Calculated properties

Calculations on hexagonal Nb7Ru6B8 [P6/m] (r2SCAN structure) with HSE06 + Boltzmann transport with a constant mean free path (remark: not checked against measurements) yield an orbital MR (B ⊥ I, Bλ = 100 T nm, three-axis average) of 3.1 %, an orbital MR (B ⊥ I, Bλ = 1000 T nm, three-axis average) of 83 %, a longitudinal Lorentz-force magnetoresistance Δρ/ρ0 (three-axis mean, B × mean free path = 100 T nm) of 1.2 % and a longitudinal Lorentz-force magnetoresistance Δρ/ρ0 (three-axis mean, B × mean free path = 1000 T nm) of 22 %.